First-principles data

At the PBEsol level, TiP-type zirconium monophosphide shows a formation energy of -1.50 eV per atom.